Relaxed structures from a DFT study of an As dangling bond (backed by two Ga and one In) near the interface of Al2O3 on In0.5Ga0.5As(110)

They can include metastable forms and reference structures, such as a clean host or a free molecule. Learned potentials proposed many of the starting structures, and made any amorphous part.

A reaction's end (Al60As54ClGa30H4In24O90, net moment 1 μB), relaxed in r2SCAN:
263
Lattice="11.849 0 0 0 12.4576 0 0.4713 -0.3127 30.4117" pbc="T T T"
As 1.65 4.162 0.088
As 1.588 8.273 0.158
As 7.301 8.301 0.15
As 1.619 0.032 0.268
As 7.765 4.184 0.438
Ga 3.062 6.245 0.476
Ga 9.022 1.942 0.622
Ga 8.841 6.502 0.642
Ga 8.882 10.063 0.699
Ga 2.715 10.34 0.75
Ga 2.767 2.142 0.821
As 7.683 12.318 0.764
H 8.495 12.33 2.043
In 0.193 4.161 2.291
In 6.016 8.242 2.444
In 0.241 8.258 2.408
In 0.146 12.39 2.45
In 6.075 4.201 2.494
As 10.408 6.232 2.513
As 4.432 2.145 2.599
As 10.461 2.061 2.581
As 4.395 6.197 2.567
As 4.368 10.289 2.559
As 10.413 10.278 2.598
In 5.813 12.422 2.668
As 1.663 4.139 4.519
As 7.614 8.26 4.545
As 1.701 -0.043 4.582
As 7.582 -0.037 4.63
Ga 8.981 2.038 4.599
As 7.645 4.126 4.588
Ga 3.089 6.177 4.635
Ga 9.017 6.205 4.595
As 1.708 8.241 4.587
Ga 3.041 10.326 4.646
Ga 8.972 10.335 4.621
Ga 3.03 2.073 4.657
In 11.943 4.105 6.62
In 11.938 8.259 6.645
In 0.104 -0.046 6.659
In 6.02 -0.039 6.735
As 4.419 2.038 6.71
As 10.35 2.022 6.655
In 6.037 4.104 6.67
As 4.436 6.172 6.691
As 10.35 6.181 6.675
In 6.04 8.244 6.652
As 4.444 10.325 6.669
As 10.345 10.34 6.672
As 1.7 -0.059 8.74
Ga 8.996 2.019 8.729
As 1.684 4.099 8.717
As 7.634 4.09 8.746
Ga 3.048 6.178 8.73
As 7.638 8.246 8.736
As 1.683 8.253 8.727
Ga 3.062 10.319 8.715
Ga 8.991 10.332 8.742
As 7.628 -0.05 8.792
Ga 3.05 2.028 8.784
Ga 8.995 6.171 8.757
As 4.459 10.308 10.741
In 11.962 -0.07 10.83
As 10.36 2.009 10.784
In 6.022 4.082 10.817
In 11.964 4.078 10.822
As 4.438 6.162 10.764
As 10.367 6.158 10.83
In 6.045 8.226 10.821
In 11.954 8.25 10.83
As 10.341 10.32 10.806
In 6.022 -0.055 10.873
As 4.419 2.008 10.862
Ga 8.963 2.002 12.824
Ga 3.087 6.169 12.814
Ga 3.142 10.298 12.809
Ga 8.924 10.326 12.837
As 1.735 -0.111 12.898
As 1.762 4.072 12.873
As 7.606 4.09 12.904
Ga 8.998 6.156 12.903
As 1.733 8.242 12.88
As 7.611 8.208 12.925
As 7.584 -0.043 12.966
Ga 3.094 1.971 12.975
As 10.437 2.033 14.785
As 4.574 10.354 14.802
In 11.848 -0.137 14.868
In 12.038 4.08 14.945
As 4.365 6.146 14.911
As 10.431 6.154 14.945
As 10.286 10.248 14.857
In 5.961 4.061 14.985
In 6.01 8.185 15.029
In 11.984 8.289 14.973
As 4.443 1.956 15.107
In 6.23 -0.057 15.27
Ga 2.686 6.42 16.705
Ga 3.083 10.291 16.71
As 7.81 3.88 16.818
As 1.634 -0.133 16.915
Ga 8.973 6.008 16.939
Ga 8.955 10.216 16.939
Ga 9.345 1.831 16.973
Ga 2.835 1.972 17.018
As 1.514 4.22 17.226
As 7.577 8.045 17.164
As 1.468 8.447 17.178
As 7.804 -0.069 17.402
H 4.092 10.437 17.913
O 10.728 2.552 18.12
O 3.798 6.538 18.278
O 10.37 9.901 18.294
Al 11.208 4.166 18.605
O 9.993 5.457 18.691
O 3.461 1.411 18.926
O 10.361 0.333 19.196
O 5.401 3.9 19.226
Al 11.007 11.257 19.229
Al 2.143 0.062 19.279
Al 4.278 5.208 19.297
Al 3.954 7.739 19.585
Al 7.115 8.36 19.644
O 5.217 8.949 19.572
O 8.098 9.803 19.685
O 0.824 11.078 19.716
Al 11.112 1.761 19.816
Al 9.809 9.024 19.755
Cl 8.418 2.797 19.934
O 8.862 7.567 19.855
Al 4.145 2.624 20.029
O 3.097 4.144 20.064
O 6.258 11.494 20.088
O 1.055 1.259 20.169
Al 9.148 5.918 20.221
O 3.225 11.174 20.199
O 11.212 3.587 20.319
Al 4.872 10.508 20.35
O 2.404 8.268 20.399
O 4.733 6.431 20.504
Al 1.919 10.016 20.525
Al 6.551 3.843 20.631
O 7.484 5.424 20.68
O 11.394 8.455 20.734
O 10.107 10.626 20.788
Al 8.102 11.122 20.778
Al 6.197 0.537 20.924
O 5.75 2.212 20.907
O 0.961 5.625 20.906
Al 0.937 7.379 21.098
O 7.912 0.37 21.297
O 6.803 7.938 21.421
Al 2.272 4.565 21.528
O 10.606 1.389 21.693
Al 1.681 1.793 21.699
O 3.363 2.217 21.684
O 10.203 5.888 21.735
Al 6.094 6.288 21.663
Al 11.53 4.564 21.784
Al 11.233 9.932 22
O 4.921 0.235 22.054
Al 8.898 1.544 22.092
O 5.702 4.503 22.105
O 4.966 10.051 22.122
O 1.099 3.361 22.238
O 1.242 9.912 22.167
O 7.773 10.426 22.414
H 8.781 3.953 22.494
Al 6.487 9.204 22.587
O 8.329 3.151 22.786
Al 4.689 1.889 22.932
O 2.919 5.423 22.867
O 0.679 7.16 22.899
O 1.242 0.616 22.964
Al 10.706 7.165 23.003
Al 11.264 0.505 23.079
O 5.333 6.66 23.227
O 10.437 8.885 23.206
O 11.035 11.269 23.282
Al 4.666 11.457 23.264
Al 4.702 5.007 23.622
O 8.927 0.528 23.656
O 11.382 4.484 23.666
Al 1.954 9.572 23.758
O 6.286 1.844 23.902
O 2.949 8.14 23.923
Al 7.928 11.45 23.894
O 4.208 3.347 24.024
Al 2.099 6.549 24.01
O 6.203 11.663 24.14
O 3.959 0.713 24.209
O 3.187 10.806 24.163
Al 7.24 3.257 24.277
O 6.173 8.782 24.251
O 11.067 1.645 24.417
Al 12.209 3.024 24.442
Al 2.21 0.635 24.464
Al 4.598 7.676 24.461
O 10.102 6.686 24.587
Al 10.693 10.082 24.596
O 6.406 4.67 24.834
O 1.959 2.315 24.942
O 0.668 9.679 24.927
O 8.846 10.367 24.943
O 3.779 6.028 25.054
Al 9.346 1.364 25.216
Al 5.852 0.589 25.282
Al 11.271 5.388 25.261
O 8.604 3.001 25.397
O 0.98 6.37 25.461
Al 3.632 2.789 25.57
O 7.643 0.492 25.929
O 1.963 -0.164 26.012
O 11.977 3.862 25.979
Al 6.562 8.549 25.956
Al 3.272 11.093 25.97
O 7.482 6.987 26.056
Al 9.245 7.041 26.122
O 4.838 8.235 26.193
O 4.905 11.521 26.287
O 4.964 1.835 26.355
Al 6.712 5.371 26.437
O 10.749 10.361 26.372
O 2.957 4.006 26.762
Al 3.78 5.629 26.791
O 10.191 5.696 26.754
Al 0.625 9.977 26.772
Al 8.959 10.168 26.758
O 9.977 1.515 26.864
O 2.497 9.77 26.85
O 7.12 9.876 26.955
Al 8.905 3.112 27.191
Al 1.171 6.857 27.199
O 9.402 8.407 27.222
Al 1.29 3.713 27.342
O 5.334 5.536 27.389
O 7.677 4.379 27.538
O 2.882 7.02 27.492
Al 3.717 8.627 27.549
O 12.106 8.311 27.581
Al 7.868 0.396 27.7
Al 5.723 10.787 27.699
Al 1.698 0.341 27.827
O 0.887 1.994 27.821
O 9.04 11.536 27.949
O 0.711 5.323 28.014
O 0.454 11.481 27.968
Al 4.909 1.253 28.09
O 3.351 0.551 28.193
Al 11.019 1.904 28.218
O 6.237 -0.071 28.293
O 7.941 2.042 28.274
O 10.335 3.553 28.348
Al 10.812 5.251 28.353
O 4.696 9.666 28.519
Al 10.599 8.29 28.584
Al 10.674 11.519 28.773
Al 6.864 3.368 28.895
O 5.342 2.605 29.065
O 10.444 6.654 29.335
O 10.645 0.75 29.475
O 10.514 9.844 29.457
H 4.629 5.957 29.775

A reaction's end (Al60As54ClGa30H4In24O90, net moment 1 μB), relaxed in r2SCAN:
263
Lattice="11.849 0 0 0 12.4576 0 0.4713 -0.3127 30.4117" pbc="T T T"
As 1.67 4.116 0.128
As 1.643 8.213 0.17
As 7.373 8.261 0.168
As 1.638 12.418 0.301
As 7.827 4.144 0.432
Ga 3.111 6.175 0.473
Ga 9.088 1.903 0.63
Ga 8.908 6.455 0.657
Ga 8.943 10.037 0.717
Ga 2.775 2.077 0.83
Ga 2.76 10.283 0.766
As 7.743 12.283 0.792
H 8.545 12.303 2.077
In 0.237 4.115 2.333
In 0.287 8.208 2.416
In 6.072 8.199 2.45
In 6.13 4.151 2.49
In 0.182 12.341 2.482
As 10.501 2.017 2.619
As 4.469 2.103 2.599
As 4.45 6.151 2.57
As 10.453 6.186 2.55
As 4.417 10.242 2.579
As 10.458 10.228 2.631
In 5.853 12.383 2.672
Ga 9.016 1.998 4.63
As 1.708 4.1 4.555
As 7.677 4.085 4.615
Ga 3.14 6.135 4.641
Ga 9.051 6.163 4.62
As 1.755 8.198 4.6
As 7.649 8.218 4.569
Ga 9.007 10.291 4.639
As 1.746 12.38 4.609
As 7.618 12.379 4.644
Ga 3.079 2.036 4.666
Ga 3.083 10.287 4.66
In 0.124 4.069 6.642
In 0.124 8.216 6.647
As 4.458 2.006 6.731
As 10.378 1.989 6.704
In 6.082 4.068 6.71
As 4.473 6.132 6.714
As 10.378 6.143 6.71
In 6.071 8.206 6.667
As 4.477 10.29 6.695
As 10.385 10.303 6.688
In 0.136 12.382 6.671
In 6.054 12.385 6.74
As 1.703 4.068 8.748
Ga 3.078 6.136 8.748
As 1.714 8.215 8.738
Ga 3.08 10.29 8.727
As 1.726 -0.083 8.758
As 7.668 -0.084 8.797
Ga 3.078 2.006 8.791
Ga 9.029 1.992 8.789
As 7.659 4.057 8.815
Ga 9.022 6.136 8.793
As 7.667 8.215 8.755
Ga 9.027 10.296 8.75
In 6.043 -0.069 10.85
In 11.983 -0.085 10.838
As 4.469 6.117 10.79
In 6.054 8.191 10.82
In 11.976 8.201 10.828
As 4.482 10.285 10.754
As 10.378 10.289 10.815
As 4.442 1.991 10.873
As 10.375 1.989 10.877
In 6.067 4.05 10.911
In 11.985 4.055 10.853
As 10.374 6.125 10.884
Ga 3.122 10.269 12.786
Ga 8.92 10.293 12.808
As 1.75 -0.114 12.914
As 7.609 -0.055 12.94
Ga 8.977 2.022 12.938
As 1.768 4.05 12.915
Ga 3.163 6.096 12.863
As 1.78 8.173 12.872
As 7.611 8.188 12.926
Ga 3.132 1.977 12.982
Ga 8.997 6.129 12.961
As 7.597 4.075 13.054
In 11.787 -0.134 14.823
As 10.295 10.209 14.808
As 4.595 10.3 14.793
In 11.953 8.22 14.887
As 10.422 2.045 14.962
In 12.029 4.099 14.985
As 4.465 6.042 14.963
As 10.381 6.127 15.034
In 6.039 8.114 15.039
As 4.456 2.014 15.124
In 6.153 -0.028 15.154
In 6.184 3.996 15.326
Ga 2.73 10.278 16.291
Ga 2.718 6.357 16.659
As 1.567 -0.12 16.863
Ga 2.709 2.057 16.906
Ga 8.991 10.078 16.896
As 8.098 -0.072 16.956
Ga 8.981 5.902 17.096
As 1.459 8.421 17.119
As 7.574 8.009 17.182
Ga 9.501 2.223 17.268
As 1.465 4.278 17.254
As 7.69 3.911 17.52
H 4.906 10.876 17.781
H 4.917 11.613 17.899
O 3.628 6.563 18.333
O 10.356 9.968 18.286
O 10.862 2.898 18.479
Cl 5.886 1.357 18.624
O 3.072 1.546 18.785
O 9.991 5.609 18.922
O 10.432 0.516 19.05
Al 11.351 4.51 19.195
Al 10.912 11.371 19.222
Al 1.971 0.137 19.27
O 4.999 3.959 19.376
Al 3.898 5.312 19.532
Al 3.817 7.884 19.516
O 5.069 9.12 19.49
Al 7.017 8.52 19.614
O 8.082 9.919 19.613
Al 9.738 9.105 19.74
O 0.744 11.185 19.7
Al 3.766 2.721 19.875
O 8.719 7.693 19.914
Al 11.115 1.84 19.989
O 3.169 11.259 20.122
O 2.687 4.18 20.18
O 6.328 11.48 20.202
O 1.038 1.343 20.316
Al 8.96 6.058 20.305
O 2.239 8.364 20.303
O 0.637 5.708 20.428
Al 4.84 10.656 20.408
O 4.51 6.633 20.541
Al 1.85 10.11 20.503
Al 6.275 4.001 20.632
Al 6.327 0.747 20.692
O 7.318 5.453 20.665
O 11.267 8.545 20.677
O 10.922 3.622 20.78
O 10.061 10.733 20.774
Al 8.059 11.177 20.805
Al 0.755 7.402 20.918
O 8.078 0.494 21.07
O 6.272 2.429 21.335
O 6.636 8.065 21.372
O 3.535 2.154 21.549
Al 1.629 4.643 21.524
Al 5.909 6.427 21.641
O 10.628 1.221 21.711
Al 1.855 1.778 21.811
O 5.323 4.705 21.937
O 9.82 5.956 21.909
O 5.162 0.355 21.971
Al 11.16 9.966 21.994
O 1.179 9.991 22.136
Al 8.948 1.427 22.227
O 4.893 10.178 22.159
Al 10.2 4.219 22.286
O 7.764 10.471 22.442
O 1.159 3.211 22.529
Al 6.411 9.308 22.597
O 8.771 3.165 22.668
O 2.592 5.502 22.721
O 0.553 7.114 22.725
Al 5 2.04 22.799
O 1.402 0.502 22.966
Al 10.612 7.171 23.033
Al 11.442 0.446 23.065
O 5.18 6.711 23.219
O 10.408 8.899 23.205
Al 4.733 11.668 23.235
O 11.024 11.259 23.311
Al 4.302 5.111 23.364
O 8.932 0.453 23.722
O 11.166 4.418 23.734
Al 1.94 9.722 23.716
Al 1.945 6.67 23.936
O 2.862 8.242 23.872
O 6.487 1.967 23.963
O 4.311 3.449 23.968
Al 7.943 11.408 23.982
O 4.119 0.811 24.107
Al 7.614 3.314 24.14
O 3.158 10.978 24.144
O 6.125 8.808 24.239
O 6.238 11.72 24.182
Al 0.48 3.002 24.313
O 11.184 1.577 24.387
Al 2.387 0.562 24.467
Al 4.503 7.729 24.451
Al 10.696 10.065 24.621
O 6.952 4.781 24.663
O 10.121 6.725 24.654
O 2.07 2.245 24.936
O 3.578 6.069 24.923
O 0.68 9.721 24.922
O 8.85 10.293 24.994
Al 6.013 0.72 25.249
Al 9.512 1.294 25.238
Al 11.239 5.348 25.285
O 8.839 2.938 25.382
O 0.898 6.424 25.41
Al 3.726 2.785 25.485
O 12.096 3.849 25.873
Al 6.551 8.534 25.94
O 7.722 0.462 25.97
Al 3.311 11.04 25.991
O 2.076 -0.156 26.055
O 7.524 7.036 26.096
Al 9.274 7.043 26.187
O 4.816 8.207 26.176
O 5.009 1.81 26.341
Al 6.856 5.332 26.295
O 4.919 11.436 26.328
O 10.763 10.325 26.404
Al 3.783 5.616 26.643
O 3.018 3.984 26.693
O 10.208 5.66 26.789
O 2.509 9.721 26.841
Al 0.648 9.959 26.782
Al 8.973 10.111 26.82
O 10.095 1.415 26.895
O 7.131 9.83 26.983
O 5.376 5.463 27.081
Al 8.989 3.063 27.175
Al 1.358 3.672 27.24
Al 1.189 6.828 27.158
O 9.449 8.379 27.319
O 7.734 4.327 27.498
O 2.904 6.969 27.452
O 12.154 8.287 27.598
Al 3.725 8.584 27.559
Al 7.91 0.348 27.733
Al 5.737 10.747 27.729
Al 1.773 0.343 27.813
O 0.96 1.992 27.823
O 0.766 5.271 27.957
O 0.505 11.483 27.96
O 9.073 11.483 28.008
Al 4.957 1.236 28.084
Al 11.103 1.867 28.243
O 6.272 -0.104 28.314
O 3.398 0.566 28.288
O 8.034 2.001 28.279
O 10.408 3.511 28.336
Al 10.882 5.208 28.365
O 4.711 9.604 28.545
Al 10.675 8.259 28.639
Al 10.732 11.496 28.785
Al 6.947 3.336 28.857
O 5.422 2.594 29.038
O 10.537 6.605 29.372
O 10.715 0.725 29.515
O 10.6 9.825 29.5
H 4.664 5.874 29.75

A reaction's end (Al60As54ClGa30H4In24O90, net moment 1 μB), relaxed in r2SCAN:
263
Lattice="11.849 0 0 0 12.4576 0 0.4713 -0.3127 30.4117" pbc="T T T"
As 1.71 4.167 0.083
As 1.668 8.255 0.137
As 1.7 0.028 0.247
As 7.361 8.27 0.166
As 7.824 4.144 0.432
Ga 3.145 6.228 0.446
Ga 9.079 1.901 0.635
Ga 8.895 6.461 0.649
Ga 8.942 10.026 0.721
Ga 2.799 10.327 0.699
Ga 2.869 2.153 0.756
As 7.744 12.282 0.784
H 8.562 12.297 2.06
In 0.274 4.152 2.288
In 0.316 8.243 2.384
In 0.228 12.382 2.426
In 6.153 4.194 2.493
As 10.481 6.218 2.511
In 6.081 8.24 2.451
As 4.436 10.29 2.538
As 4.506 2.144 2.569
As 10.539 2.05 2.582
As 4.47 6.19 2.552
As 10.496 10.268 2.597
In 5.881 12.421 2.673
As 1.739 4.146 4.517
As 7.695 8.271 4.541
As 1.779 -0.033 4.564
As 7.666 -0.027 4.626
Ga 9.067 2.046 4.603
Ga 3.108 2.083 4.619
As 7.734 4.136 4.582
Ga 3.168 6.181 4.619
Ga 9.099 6.217 4.589
As 1.789 8.246 4.567
Ga 3.116 10.335 4.623
Ga 9.056 10.343 4.614
In 0.186 -0.022 6.64
In 0.173 4.129 6.615
In 0.178 8.28 6.626
In 6.122 8.266 6.64
As 4.529 10.351 6.648
In 6.109 -0.016 6.725
As 10.432 2.046 6.672
As 4.51 2.061 6.663
In 6.129 4.126 6.657
As 4.524 6.191 6.676
As 10.435 6.207 6.671
As 10.433 10.361 6.661
As 1.788 -0.02 8.718
Ga 3.136 2.068 8.712
As 1.769 4.137 8.71
As 7.73 4.13 8.737
Ga 3.142 6.208 8.713
As 1.786 8.288 8.701
As 7.722 8.281 8.725
Ga 3.154 10.36 8.691
Ga 9.08 10.362 8.726
As 7.724 -0.015 8.782
Ga 9.089 2.057 8.757
Ga 9.088 6.213 8.752
As 4.548 10.358 10.725
In 0.198 -0.02 10.803
As 4.521 2.065 10.765
As 10.455 2.064 10.833
In 0.205 4.133 10.819
In 6.13 4.141 10.808
As 4.524 6.205 10.761
As 10.47 6.22 10.824
In 0.221 8.296 10.801
In 6.13 8.271 10.805
As 10.449 10.357 10.778
In 6.115 -0.008 10.85
Ga 3.142 2.041 12.803
Ga 3.178 6.214 12.813
Ga 3.232 10.358 12.788
Ga 9.037 10.372 12.802
As 1.816 -0.056 12.877
As 7.721 0.013 12.918
Ga 9.084 2.076 12.91
As 1.821 4.134 12.9
As 7.745 4.177 12.88
Ga 9.121 6.244 12.907
As 1.829 8.299 12.871
As 7.701 8.274 12.903
As 4.784 2.016 14.691
In 11.913 -0.057 14.837
As 4.684 10.439 14.774
As 4.467 6.203 14.907
In 12.061 8.39 14.947
As 10.341 10.328 14.854
As 10.485 2.092 14.976
In 12.063 4.145 14.971
In 6.185 4.211 15
As 10.508 6.253 14.989
In 6.1 8.251 15.003
In 6.426 -0.048 15.218
H 3.877 2.162 15.938
Ga 2.773 6.529 16.665
Ga 3.243 10.418 16.71
As 7.995 3.869 16.848
As 1.689 -0.05 16.904
Ga 8.942 10.277 16.911
Ga 9.048 6.04 17.01
As 1.587 8.605 17.124
As 7.603 8.09 17.163
As 1.468 4.43 17.272
As 7.846 -0.001 17.422
Ga 9.671 1.794 17.363
Ga 2.452 2.166 17.355
H 4.224 10.662 17.913
O 3.67 6.568 18.334
O 10.314 10.001 18.294
O 10.967 2.857 18.465
O 9.984 5.574 18.873
O 10.462 0.528 19.016
O 3.3 1.483 18.993
O 5.052 3.982 19.205
Al 11.362 4.497 19.179
Al 10.913 11.364 19.24
Al 2.055 0.092 19.35
Al 3.887 5.231 19.448
Al 3.814 7.795 19.601
Al 7.01 8.415 19.638
O 5.1 8.988 19.564
Al 9.707 9.093 19.719
O 8.01 9.862 19.675
O 0.739 11.168 19.709
Cl 8.331 2.971 19.875
O 8.736 7.653 19.883
Al 11.144 1.856 20.007
Al 4 2.67 20.123
O 6.194 11.52 20.088
O 2.78 4.078 20.245
Al 8.917 5.996 20.247
O 3.137 11.206 20.224
O 1.047 1.307 20.325
O 2.237 8.316 20.348
O 0.693 5.676 20.39
Al 4.796 10.552 20.365
Al 6.364 3.901 20.455
O 7.213 5.522 20.509
Al 1.805 10.052 20.519
O 4.44 6.482 20.593
O 5.708 2.221 20.684
O 11.262 8.537 20.653
O 11.044 3.615 20.802
O 10.025 10.737 20.773
Al 8.013 11.142 20.809
Al 6.196 0.597 20.863
Al 0.739 7.36 20.912
O 7.913 0.417 21.241
O 6.641 7.954 21.398
Al 1.633 4.573 21.513
Al 5.906 6.298 21.606
O 10.585 1.189 21.7
O 3.423 2.111 21.763
Al 1.757 1.735 21.868
O 9.772 5.896 21.869
O 5.478 4.478 21.956
Al 11.126 9.927 21.988
O 5.06 0.287 22.118
O 4.905 10.108 22.136
Al 8.91 1.437 22.216
O 1.137 9.94 22.154
Al 10.179 4.172 22.271
O 7.712 10.415 22.429
O 1.095 3.18 22.579
Al 6.398 9.209 22.587
O 2.6 5.402 22.734
O 0.517 7.031 22.711
O 8.737 3.142 22.753
O 1.312 0.458 23.026
Al 4.758 1.916 22.995
Al 10.572 7.107 23.014
Al 11.345 0.407 23.1
O 5.165 6.582 23.19
O 10.373 8.84 23.179
O 10.967 11.206 23.311
Al 4.681 11.512 23.302
Al 4.33 4.991 23.353
O 8.91 0.427 23.719
Al 1.906 9.623 23.724
O 11.1 4.389 23.75
O 2.837 8.144 23.843
O 6.404 1.913 23.874
Al 1.928 6.573 23.926
Al 7.916 11.37 23.957
O 4.237 3.377 24.06
O 4.038 0.712 24.247
Al 7.519 3.279 24.16
O 6.08 8.711 24.223
O 3.149 10.844 24.167
O 6.209 11.646 24.205
Al 0.42 2.981 24.338
O 11.116 1.56 24.408
Al 4.478 7.619 24.428
Al 2.278 0.547 24.53
O 10.069 6.693 24.643
Al 10.658 9.999 24.61
O 6.807 4.707 24.726
O 3.568 5.997 24.935
O 0.638 9.642 24.92
O 2.008 2.217 25.007
O 8.809 10.242 24.971
Al 9.439 1.274 25.246
Al 5.947 0.639 25.274
Al 11.186 5.318 25.29
O 8.735 2.902 25.414
O 0.863 6.373 25.402
Al 3.664 2.748 25.591
O 12.038 3.822 25.899
Al 6.496 8.483 25.935
O 7.668 0.434 25.967
Al 3.267 10.999 26.003
O 1.983 -0.244 26.068
O 7.465 6.984 26.104
Al 9.215 7.007 26.173
O 4.762 8.159 26.162
Al 6.781 5.291 26.348
O 4.88 11.429 26.328
O 5.026 1.81 26.37
O 10.723 10.299 26.385
Al 3.739 5.585 26.666
O 2.964 3.957 26.756
O 10.142 5.626 26.783
Al 0.605 9.927 26.777
Al 8.93 10.079 26.796
O 10.018 1.379 26.907
O 2.467 9.682 26.854
O 7.085 9.793 26.957
Al 1.137 6.797 27.148
Al 8.918 3.034 27.198
O 5.318 5.44 27.162
Al 1.295 3.646 27.277
O 9.399 8.35 27.295
O 7.672 4.297 27.543
O 2.85 6.935 27.453
O 12.101 8.252 27.585
Al 3.681 8.541 27.557
Al 7.879 0.319 27.731
Al 5.707 10.712 27.717
O 0.904 1.953 27.838
Al 1.717 0.294 27.854
O 0.7 5.253 27.963
O 0.453 11.431 27.979
O 9.027 11.441 27.995
Al 4.943 1.199 28.096
O 3.367 0.56 28.204
Al 11.046 1.833 28.238
O 6.242 -0.146 28.317
O 7.969 1.965 28.301
O 10.356 3.479 28.335
Al 10.817 5.181 28.36
O 4.675 9.575 28.529
Al 10.621 8.233 28.619
Al 10.679 11.461 28.784
Al 6.895 3.3 28.904
O 5.375 2.531 29.11
O 10.487 6.586 29.358
O 10.676 0.689 29.509
O 10.56 9.791 29.488
H 4.715 5.933 29.741
